{"compound": "Hg2CdSe2Te(1 0 0) surface", "space_group": "#36", "system": "13.2-Å-thick slab", "method": "vdW-DF2", "ionisation energy [eV]": 5.6}
{"compound": "ordered Ga0.75Al0.25As0.5Sb0.5(0 1 0) surface", "space_group": "#8", "system": "6.3-Å-thick slab", "method": "r2SCAN meta-GGA", "ionisation energy [eV]": 5.1}
{"compound": "ordered GaTe0.375Se0.625", "space_group": "#8", "system": "2D slab, 1-layer slab", "method": "PBEsol+D3", "remark": "doubtful", "ionisation energy [eV]": 5.6}
{"compound": "Bi3Te2Se2", "space_group": "C2/m", "system": "(110) surface, 8.3 Å film", "method": "r2SCAN+D4", "ionisation energy [eV]": 4.4}
{"compound": "Ag2TlAsS4", "space_group": "I222", "system": "(100) surface, 10.0 Å film", "method": "v2-sregTM", "remark": "doubtful: the cells may differ in a second way, such as a distortion that only some of them made, so their differences needn't come from the stated change", "ionisation energy [eV]": 5.3}
{"compound": "Cd2MgSTe2(0 1 0) surface", "space_group": "#44", "system": "19.9-Å-thick slab", "method": "DFT (PBEsol)", "ionisation energy [eV]": 5.5}
{"compound": "Hg2MgS3(0 1 0) surface", "space_group": "#44", "system": "12.3-Å-thick slab", "method": "r2SCAN meta-GGA", "ionisation energy [eV]": 6.3}
{"compound": "CaYSe2F", "space_group": "P4/nmm", "system": "(100) surface, 4.0 Å film", "method": "r2SCAN meta-GGA", "ionisation energy [eV]": 5.5}
{"compound": "Al2Mg2S2Se3", "space_group": "#164", "system": "2D slab, 1-layer slab", "method": "r2SCAN+rVV10", "ionisation energy [eV]": 5.1}
{"compound": "LuNaPo2(11-20) surface", "space_group": "#166", "system": "4.4-Å-thick slab", "method": "DFT (PBEsol)", "ionisation energy [eV]": 5.1}
{"compound": "LiNd2O3H", "space_group": "Immm", "system": "(010) surface, 5.5 Å film", "method": "HSE06 hybrid DFT", "ionisation energy [eV]": 3.5}
{"compound": "Zn2BeS3(0 1 0) surface", "space_group": "#44", "system": "11.0-Å-thick slab", "method": "DFT (PBEsol)", "ionisation energy [eV]": 6.0}